Relaxed structures from a DFT study of a Si vacancy near the interface of SiO2 on relaxed Si0.25Ge0.75(001)

They can include metastable forms and reference structures, such as a clean host or a free molecule. Learned potentials proposed many of the starting structures, and made any amorphous part.

A periodic cell (Ge70H4O72Si65, charge -2), relaxed in HSE06:
211
Lattice="11.2212 0 0 0 11.2212 0 0.0683 0.5976 30.4881" pbc="T T T"
O 10.625 5.507 0.122
O 11.165 0.335 0.339
O 5.381 9.292 0.441
O 3.585 11.118 0.433
Ge 6.679 1.164 0.484
Ge 1.696 7.415 0.508
Si 4.814 4.819 0.724
Si 6.692 6.382 0.749
Si 0.985 1.506 0.827
Si 10.106 10.389 0.791
Si 9.649 4.481 0.919
Si 5.889 8.379 1.715
Si 2.779 0.382 1.814
Ge 5.691 2.931 1.93
Ge 2.93 5.81 1.895
Ge 8.36 0.185 2.016
Ge 0.113 8.659 1.953
Ge 11.059 3.03 2.15
Ge 8.333 5.762 2.338
Ge 4.19 1.605 3.333
Ge 4.321 7.271 3.297
Ge 7.065 9.822 3.322
Ge 1.598 10.037 3.316
Ge 1.476 4.408 3.358
Ge 9.886 7.287 3.433
Ge 9.714 1.582 3.54
Ge 7.035 4.191 3.595
Ge 5.61 0.093 4.698
Ge 0.059 0.138 4.764
Si 2.854 3.007 4.774
Ge 0.053 5.799 4.797
Ge 5.598 5.752 4.803
Si 2.933 8.634 4.754
Si 8.497 8.622 4.836
Si 8.453 2.944 5.008
Ge 1.498 7.238 6.147
Ge 7.011 1.497 6.214
Ge 1.461 1.6 6.154
Si 4.205 4.367 6.188
Si 9.882 4.388 6.218
Ge 7.092 7.174 6.164
Si 4.251 9.981 6.168
Si 9.877 9.985 6.189
Ge 2.874 0.165 7.572
Ge 0.056 2.997 7.59
Ge 5.615 2.975 7.589
Ge 2.853 5.779 7.577
Ge 8.49 5.774 7.608
Ge 0.051 8.608 7.59
Ge 5.657 8.603 7.557
Ge 8.489 11.357 7.598
Ge 4.227 1.589 9.05
Ge 9.864 1.59 9.015
Ge 1.474 4.37 9.027
Ge 7.083 4.351 9.03
Ge 4.254 7.198 8.998
Ge 9.865 7.204 9.045
Ge 1.48 9.985 9.037
Ge 7.079 9.965 9.018
Si 2.87 3.014 10.44
Si 8.518 2.99 10.424
Ge 0.047 5.753 10.441
Ge 5.638 5.771 10.425
Si 2.889 8.584 10.416
Si 8.453 8.6 10.419
Ge 0.05 11.403 10.445
Ge 5.671 11.385 10.438
Ge 1.479 1.639 11.847
Ge 7.105 1.631 11.818
Si 9.887 4.347 11.825
Si 4.237 4.383 11.819
Ge 1.51 7.155 11.816
Ge 7.053 7.214 11.823
Si 4.272 9.946 11.78
Si 9.829 9.976 11.756
Ge 11.209 8.556 13.1
Ge 2.947 11.393 13.14
Ge 5.691 3.083 13.211
Ge 8.454 5.729 13.153
Ge 8.507 11.389 13.195
Ge 0.102 3.07 13.324
Ge 2.896 5.741 13.306
Ge 5.584 8.569 13.281
Ge 1.438 9.962 14.416
Ge 4.338 1.604 14.582
Ge 9.848 1.633 14.65
Ge 9.862 7.107 14.563
Ge 7.101 9.97 14.61
Ge 7.003 4.557 14.718
Ge 4.244 7.122 14.831
Ge 1.608 4.345 14.907
Si 8.522 8.562 15.916
Ge 0.14 11.393 15.904
Si 8.373 3.034 15.959
Si 2.663 8.595 15.958
Ge 5.752 11.421 16.027
Si 3.154 2.878 16.235
Ge 0.045 5.859 16.177
Ge 5.545 5.72 16.435
Ge 3.761 10.404 17.025
Si 2.074 0.918 17.087
Si 10.249 9.656 17.056
Si 0.764 7.944 17.3
Si 6.887 1.878 17.367
Ge 9.869 4.203 17.436
Si 7.078 7.411 17.405
H 10.891 3.167 17.941
Si 4.875 3.226 18.284
O 7.971 6.515 18.437
O 6.452 8.577 18.434
O 8.014 1.26 18.481
H 3.965 10.079 18.503
O 9.656 10.294 18.459
O 1.803 0.822 18.746
O 3.731 4.413 18.788
O 4.208 1.878 19.024
O 0.933 7.808 18.959
Si 8.913 5.476 19.213
Si 8.768 11.326 19.323
O 6.043 3.633 19.435
O 1.272 5.293 19.382
Si 2.81 1.589 19.752
Si 2.538 4.415 19.848
O 10.122 6.327 19.892
Si 0.484 6.591 19.922
Si 6.584 9.211 19.908
O 7.575 10.473 20.015
O 2.01 2.932 20.161
O 9.81 0.718 20.451
O 8.081 4.835 20.466
O 5.115 9.667 20.471
Si 6.56 4.345 20.752
O 7.141 8.118 20.99
O 3.202 0.848 21.129
O 5.577 5.577 21.132
O 3.82 7.508 21.22
O 3.016 4.995 21.285
O 0.848 6.875 21.473
Si 4.159 6.013 21.729
Si 4.319 8.968 21.694
Si 10.499 11.501 21.852
O 6.572 3.353 22.049
O 10.028 9.978 22.089
O 0.893 11.472 22.072
O 3.034 9.776 22.239
Si 2.488 11.306 22.332
Si 6.9 8.102 22.583
O 5.435 8.752 22.882
O 9.925 1.241 23.015
Si 0.407 6.714 23.003
O 7.012 6.594 23.124
O 10.448 7.743 23.336
O 10.95 5.293 23.394
O 4.136 6.008 23.351
O 8.024 8.935 23.375
Si 9.62 9.1 23.36
Si 6.436 3.026 23.613
O 2.98 0.637 23.788
O 5.117 2.155 23.931
O 1.711 6.948 23.939
O 7.653 2.075 24.069
Si 9.225 1.886 24.302
O 6.423 4.41 24.48
Si 3.083 6.338 24.526
O 9.876 3.308 24.616
Si 7.101 5.884 24.56
Si 10.079 4.888 24.694
O 9.997 9.791 24.739
Si 4.03 1.348 24.799
O 8.672 5.666 24.873
O 2.794 4.978 25.338
O 3.776 7.401 25.529
O 9.445 0.958 25.612
O 6.391 6.894 25.634
O 3.222 2.425 25.689
Si 10.185 10.792 25.943
O 4.725 11.547 25.877
O 10.942 5.21 26.017
O 0.561 10.986 26.131
Si 3.251 3.864 26.394
Si 5.117 7.567 26.416
O 5.194 9.141 26.828
O 4.689 4.204 27.052
Si 4.48 10.571 27.163
O 9.58 10.128 27.293
O 2.869 10.442 27.316
Si 1.408 11.077 27.501
O 2.246 3.845 27.637
Si 10.745 5.104 27.602
O 5.009 6.718 27.793
O 1.397 1.398 27.929
O 9.248 5.593 27.988
O 10.985 3.578 28.134
Si 5.253 5.171 28.213
O 6.817 4.773 28.341
O 0.602 6.113 28.28
Si 1.22 2.908 28.427
O 0.628 10.207 28.62
O 5.006 11.142 28.614
Si 10.301 9.714 28.676
O 10.347 8.135 28.955
Si 8.08 5.438 29.088
Si 0.208 7.062 29.539
H 7.432 2.316 29.724
O 4.542 4.971 29.65
O 7.542 6.834 29.752
O 9.514 10.434 29.883
O 1.56 2.927 29.996
O 8.672 4.479 30.271
Si 5.095 11.325 30.255
H 2.759 9.022 30.426

A periodic cell (Ge140H8O144Si131), relaxed in HSE06:
423
Lattice="11.2212 11.2212 0 -11.2212 11.2212 0 0.0683 0.5976 30.4881" pbc="T T T"
O -0.664 5.597 0.124
O -0.665 16.812 0.109
O -0.091 0.307 0.341
O -5.824 9.277 0.422
O -7.622 11.094 0.436
O 3.586 11.087 0.433
O -0.077 11.518 0.364
Ge 1.672 7.419 0.5
O 5.377 9.265 0.481
Ge -4.538 12.379 0.474
Ge 6.665 12.364 0.478
Ge 1.67 18.635 0.49
Si 0.982 1.472 0.743
Si 4.801 4.823 0.68
Si -4.527 6.361 0.732
Si 4.805 16.02 0.721
Si -4.525 17.588 0.736
Si -1.119 10.353 0.849
Si 10.085 10.358 0.809
Si 0.981 12.693 0.78
Si -1.571 4.496 0.901
Si -1.575 15.718 0.892
Si -5.333 8.363 1.698
Si 5.892 8.351 1.742
Si -8.459 11.591 1.787
Si 2.769 11.584 1.798
Ge 2.915 5.803 1.866
Ge -5.557 14.148 1.896
Ge 5.673 14.132 1.93
Ge 2.91 17.023 1.87
Ge 0.108 8.631 1.99
Ge -2.876 11.405 2.022
Ge 8.34 11.397 2.017
Ge 0.097 19.858 1.961
Ge -0.138 3.027 2.078
Ge -0.149 14.253 2.09
Ge -2.904 5.738 2.337
Ge -2.899 16.962 2.332
Ge 1.462 4.399 3.33
Ge -6.93 7.269 3.274
Ge 4.289 7.259 3.29
Ge -4.169 9.815 3.312
Ge 7.059 9.817 3.335
Ge -9.642 10.03 3.305
Ge 1.59 10.027 3.322
Ge -7.062 12.832 3.307
Ge 4.161 12.82 3.329
Ge 1.459 15.621 3.336
Ge -1.368 7.27 3.438
Ge -1.366 18.497 3.431
Ge -1.511 1.604 3.494
Ge -1.514 12.829 3.502
Ge -4.219 15.403 3.572
Ge 7.01 15.401 3.592
Ge 0.034 0.142 4.74
Si -8.313 8.626 4.748
Ge -5.638 11.312 4.672
Ge 5.586 11.311 4.7
Ge 0.034 11.366 4.742
Si 2.829 3.006 4.762
Ge 5.568 5.747 4.788
Ge 0.031 5.78 4.783
Si -2.754 8.615 4.837
Si 2.912 8.624 4.763
Si 8.476 8.611 4.848
Si 2.823 14.225 4.77
Ge 0.028 17.005 4.782
Ge 5.563 16.973 4.789
Si -2.78 2.937 4.995
Si -2.79 14.162 4.984
Ge 1.431 1.599 6.139
Ge 1.464 7.227 6.14
Ge 1.425 12.82 6.146
Ge 1.467 18.449 6.134
Si -1.365 4.385 6.213
Si 4.173 4.369 6.174
Ge -4.169 7.172 6.156
Ge 7.053 7.164 6.158
Si -6.995 9.984 6.151
Si -1.37 9.991 6.171
Si 4.226 9.977 6.172
Si 9.858 9.988 6.179
Ge -4.233 12.71 6.187
Ge 6.991 12.716 6.213
Si -1.372 15.605 6.204
Si 4.166 15.591 6.182
Ge 0.027 2.99 7.584
Ge -2.767 5.776 7.596
Ge 2.819 5.774 7.576
Ge -5.597 8.611 7.55
Ge 0.012 8.608 7.578
Ge 5.625 8.594 7.559
Ge 8.463 11.345 7.602
Ge -8.377 11.385 7.556
Ge -2.764 11.353 7.588
Ge 2.832 11.383 7.568
Ge -5.638 14.189 7.56
Ge 0.015 14.211 7.584
Ge 5.573 14.197 7.585
Ge -2.77 16.984 7.596
Ge 2.812 16.999 7.584
Ge 0.02 19.823 7.582
Ge -1.388 1.592 9.009
Ge 1.435 4.369 9.024
Ge -7.009 7.218 8.988
Ge -1.41 7.222 9.035
Ge 4.212 7.199 8.996
Ge 7.049 9.947 9.021
Ge -9.769 9.985 9.017
Ge -4.176 9.97 9.016
Ge 1.432 9.986 9.03
Ge -7.025 12.816 9.027
Ge -1.4 12.811 9.01
Ge 4.18 12.803 9.049
Ge -4.182 15.555 9.006
Ge 1.419 15.588 9.027
Ge 7.032 15.588 9.013
Ge -1.409 18.424 9.028
Ge -0.016 5.756 10.419
Si -8.366 8.602 10.417
Si -2.807 8.622 10.441
Si 2.842 8.591 10.411
Ge -5.587 11.401 10.43
Ge 5.623 11.362 10.434
Si -8.383 14.228 10.432
Si -2.769 14.194 10.418
Si 2.816 14.231 10.444
Si 8.444 14.204 10.392
Ge -5.623 16.976 10.405
Ge -0.032 16.965 10.435
Ge 5.604 17.035 10.422
Si -2.806 19.804 10.437
Ge 0.025 22.614 10.434
Ge -0.004 11.398 10.451
Si -1.441 4.357 11.775
Ge 1.439 7.176 11.779
Si 4.227 9.932 11.8
Si -6.988 9.989 11.785
Si -1.451 10.004 11.8
Ge -9.765 12.848 11.833
Ge -4.153 12.838 11.839
Ge 7.061 12.828 11.797
Si -7.016 15.596 11.809
Si -1.436 15.555 11.824
Si 4.206 15.62 11.78
Ge -4.217 18.391 11.821
Ge 1.439 18.391 11.763
Si -1.422 21.2 11.752
Ge -4.223 7.268 11.853
Ge 1.42 12.849 11.853
Ge -0.047 8.579 13.106
Ge -0.041 19.786 13.095
Ge -0.038 3.022 13.204
Ge 2.811 5.737 13.232
Ge -2.82 5.764 13.163
Ge -8.301 11.405 13.195
Ge 2.904 11.392 13.163
Ge 8.457 11.371 13.191
Ge -5.573 14.289 13.227
Ge 5.648 14.3 13.169
Ge -2.85 16.924 13.22
Ge 2.824 16.973 13.214
Ge 5.546 8.514 13.278
Ge -5.644 8.703 13.321
Ge -2.778 11.402 13.285
Ge -0.035 14.246 13.296
Ge 1.403 9.971 14.442
Ge 1.388 21.198 14.44
Ge -1.388 18.32 14.538
Ge -1.415 7.15 14.558
Ge 7.071 9.908 14.583
Ge 4.343 12.834 14.578
Ge 9.803 12.837 14.639
Ge 1.356 4.396 14.683
Ge -6.867 12.836 14.657
Ge 1.464 15.584 14.728
Ge 6.977 15.718 14.694
Ge 4.1 18.472 14.66
Ge 4.113 7.097 14.792
Ge -4.197 10.107 14.821
Ge -1.445 12.85 14.764
Ge -4.281 15.674 14.818
Si -8.513 14.037 15.91
Si -2.761 19.698 15.919
Ge 0.005 22.537 15.941
Si -2.717 8.578 15.973
Si 2.652 8.615 15.972
Ge 0.11 11.372 15.969
Ge 5.762 11.376 15.996
Si 2.907 14.114 16.037
Si 8.422 14.29 15.993
Si 2.651 19.875 15.979
Ge -0.022 5.873 16.138
Ge 0.052 17.083 16.102
Ge 5.527 17.189 16.14
Si -2.827 14.311 16.176
Ge 5.42 5.706 16.421
Ge -5.493 11.637 16.39
Si -0.895 9.553 17.122
Ge -7.523 10.449 17.139
Ge 3.772 10.408 17.054
Si -9.28 12.114 17.08
Si 2.065 12.132 17.142
Si -0.961 20.695 17.102
Si 0.811 7.864 17.283
Si 7.232 12.792 17.315
Si 0.813 19.068 17.273
Si 7.018 7.325 17.42
Si -4.172 7.402 17.419
Si 4.278 15.527 17.383
Ge -1.332 4.273 17.507
Ge -1.222 15.502 17.49
Si -7.46 15.193 17.636
Si -3.974 13.19 17.943
H -0.304 3.246 18.002
H -0.22 14.434 17.951
O 8.464 12.165 18.238
O 2.718 4.959 18.443
O -3.6 6.207 18.357
O 6.51 8.579 18.371
O -3.386 17.554 18.397
O -4.635 8.59 18.466
H 3.971 10.068 18.528
Si 5.59 13.92 18.518
O 3.291 16.224 18.532
H -7.466 10.113 18.633
O -1.266 10.058 18.645
O -2.749 12.295 18.555
O -1.32 21.182 18.636
O -9.381 12.332 18.719
O 1.887 12.133 18.799
O -7.254 13.957 18.77
O 0.981 7.725 18.937
O 0.976 18.881 18.913
O 4.399 12.886 18.973
Si -2.383 5.588 19.218
O -4.563 14.124 19.199
Si -2.301 16.709 19.229
Si 9.035 11.128 19.34
Si -2.108 11.136 19.488
O -1.449 6.849 19.688
Si -8.417 13.207 19.671
O 0.914 16.399 19.703
Si 2.995 12.811 19.766
Si 2.414 15.83 19.832
Si 2.012 4.692 19.89
O 0.546 5.325 19.9
Si 6.71 9.188 19.855
O 6.311 14.441 19.868
O -1.267 17.752 19.924
Si 0.133 6.882 20.024
Si -4.451 9.169 19.963
O 7.719 10.435 19.978
Si 0.34 17.884 20.017
O -3.379 10.36 20.114
O 2.384 14.258 20.084
O 1.843 3.142 20.249
O 5.276 9.691 20.429
O 9.982 11.875 20.435
O -3.114 15.908 20.388
O -3.03 4.897 20.54
O -5.887 9.74 20.456
Si -4.512 15.097 20.539
O -1.102 11.817 20.57
O -5.771 16.147 20.716
O 7.259 8.019 20.844
O -7.838 12.367 20.93
O -4.02 7.994 21.005
Si 6.746 15.519 20.967
O 5.6 16.654 21.013
O 2.88 5.347 21.053
O 3.319 12.069 21.147
O 4.374 7.387 21.17
O 3.001 16.47 21.175
O 4.079 18.798 21.304
Si 4.336 5.811 21.525
O 0.454 7.392 21.514
O 0.728 18.397 21.491
Si 4.603 8.907 21.68
Si -6.684 9.071 21.698
Si 4.282 17.252 21.712
Si 10.697 11.547 21.862
O -10.122 11.612 21.908
O -4.491 14.261 21.924
O -7.971 9.968 22.033
Si -0.476 11.405 22.011
Si -8.519 11.495 22.134
O 3.281 9.668 22.187
O 1.125 11.259 22.162
O -0.95 21.248 22.177
O -1.105 9.95 22.272
Si 2.724 11.192 22.352
O 6.865 14.729 22.353
Si 7.095 7.965 22.451
Si -4.227 7.991 22.613
O 5.75 8.806 22.842
O -5.577 8.877 22.901
O -4.264 17.652 22.918
O 10.1 12.524 22.998
O 4.302 5.658 23.146
Si 0.509 6.982 23.075
O -0.942 12.464 23.121
Si 0.583 18.147 23.074
O -4.351 6.481 23.163
O -2.856 19.776 23.187
O 4.291 17.05 23.314
O -0.232 5.577 23.351
O -2.955 8.549 23.379
O -0.173 16.752 23.366
Si -4.566 14.09 23.538
Si -1.416 20.394 23.45
O 2.019 6.9 23.606
Si -1.494 9.136 23.593
O -8.074 11.961 23.62
O 3.247 11.752 23.779
O 2.008 18.182 23.799
O -0.299 19.298 23.76
O -0.324 8.083 23.911
O -5.877 13.264 23.942
Si 6.643 14.254 23.87
O -3.327 13.172 23.995
O 5.309 13.374 24.04
Si 3.285 6.195 24.303
Si -1.754 13.178 24.311
Si 9.458 13.205 24.312
O 7.851 13.261 24.253
O -4.566 15.513 24.332
O -1.226 3.48 24.392
O -1.257 14.683 24.395
Si -4.037 17.046 24.407
Si 3.272 17.486 24.489
Si -1.05 5.042 24.635
Si -4.046 5.903 24.649
Si -1.053 16.243 24.619
O 9.608 10.072 24.746
Si -7.062 12.543 24.749
O -2.461 17.017 24.725
O -2.45 5.817 24.818
O -1.664 10.09 24.847
Si 4.188 12.538 24.842
O 6.593 15.612 24.772
O 2.873 4.946 25.227
O 3.97 7.313 25.244
O 2.868 16.174 25.318
O -4.73 18.049 25.493
O 3.962 18.568 25.461
O -7.893 13.631 25.589
O 3.281 13.609 25.635
O -4.675 6.951 25.721
O 9.871 12.432 25.673
O -1.469 12.465 25.739
O -6.483 11.478 25.844
O 4.846 11.544 25.948
O -0.217 5.264 25.994
Si -1.046 10.935 26.034
Si 10.222 10.885 25.962
O -0.254 16.473 25.995
O 0.57 10.779 26.088
O 0.611 21.925 26.063
Si 3.293 3.835 26.313
Si 5.209 7.513 26.261
Si 3.283 15.036 26.373
Si -6.004 7.556 26.455
O 5.219 9.079 26.718
O -5.977 9.121 26.877
O -6.513 15.387 27.015
O 4.698 15.364 27.075
Si -6.712 10.545 27.167
Si 4.529 10.497 27.155
O 9.582 10.294 27.327
O -8.316 10.385 27.327
O 2.909 10.396 27.262
O -1.649 10.336 27.407
Si -9.793 10.99 27.437
Si 1.434 11 27.446
O 2.235 3.791 27.51
Si -0.461 5.091 27.573
O 5.047 6.681 27.639
O 2.227 15.011 27.569
Si -0.475 16.31 27.576
O -9.872 12.573 27.699
O 1.357 12.572 27.767
O 5.034 17.893 27.796
O -0.24 3.544 28.042
O -1.965 5.569 27.954
O -1.973 16.802 27.956
O -0.251 14.768 28.064
Si 5.266 16.344 28.221
Si -5.953 16.383 28.154
Si 1.206 2.838 28.286
O 0.613 6.055 28.317
Si 1.193 14.063 28.334
O -4.398 15.975 28.322
O 6.83 15.953 28.346
O 0.603 17.287 28.299
O 0.67 10.213 28.639
O 5.025 11.02 28.631
O -6.198 11.157 28.604
O 0.642 21.46 28.635
Si -0.889 9.742 28.701
Si -0.912 20.97 28.664
O -0.842 8.141 28.825
O -0.852 19.372 28.828
Si -3.124 5.416 29.067
Si -3.137 16.651 29.062
Si 0.191 7.074 29.507
Si 0.184 18.3 29.496
O -6.685 16.251 29.591
O -3.673 6.808 29.741
H -3.775 13.537 29.725
H 7.423 13.533 29.731
O 4.543 16.156 29.654
O -3.686 18.045 29.734
O 1.557 2.794 29.858
O 9.508 10.369 29.914
O 1.539 14.039 29.904
O -1.683 10.336 29.966
Si -6.113 11.316 30.246
O -2.543 15.698 30.25
O -2.524 4.465 30.253
Si 5.096 11.277 30.26
H 2.744 9.036 30.45
H 2.744 20.251 30.441
